Calculated properties

Q: What does rev-vdW-DF2 give for C2 adsorbed on Mo(321) precovered with 18.9 O per nm² (1.11 nm² cell) (remark: the surface itself rearranges; the layer rearranges into a higher form than its reference, and a lower one may exist; an adsorbed state may be short-lived; the layer has a lower arrangement that the search missed; may include a further rebuilding of the surface)?
A: The d(C_ads–Mo_surf), shortest is 2.04 Å and the intramolecular C–C bond length of the adsorbed species is 1.34 Å.